Calculated properties

Compound & Space group & Case & Method & Result \\
\hline
ordered Mg$_{0.5}$Cd$_{0.25}$Zn$_{0.25}$Te & P$\bar{4}$m2, #115 & +2% isotropic strain within the (110) plane & N12-SX & calculated E$_g$ 2.30 eV \\
HfTaS3Se & P3m1 & - & r2SCAN+rVV10 & crystallographic density D$_x$ 6.866 g/cm3; mean distance to the closest neighbouring atom 2.525 angstrom; length of lattice vector a 3.530 angstrom; c 11.98 angstrom; average Ta-site bond length (6 nearest neighbors) 2.549 angstrom \\
Cs$_2$K$_2$ZnP$_2$ & R$\bar{3}$m, #166 & - & DFT (PBEsol) & elastic-constant Debye temperature T$_D$ 159.5 K \\
HfZr$_2$C$_2$ & R$\bar{3}$m, #166 & - & r2SCAN meta-GGA & ΔE$_f$ -0.92 eV per atom \\